{"formula": "a-InGaZnO4 obtained at a quenching rate of 270 K ps⁻¹", "case": "Zn atom (bonded to 4 O; 3.85 Å from the defect) at an O vacancy (charge +2; the missing O was bonded to 1 In, 1 Ga and 2 Zn; nearest metals In at 2.2 Å, Ga at 2.4 Å, Zn at 2.4 Å, Zn at 2.5 Å and In at 3.6 Å)", "xc": "r²SCAN", "remark": "not checked against measurements; a learned potential made the glass; without the cell's charged background, about 0.2 eV higher per unit of positive charge; with the core hole its sign may differ", "initial-state Zn 1s binding energy relative to the average for zinc in the defect-free film [eV]": -0.57, "initial-state contribution to the Zn 1s binding energy shift, referenced to the same atom with no defect present [eV]": -0.13}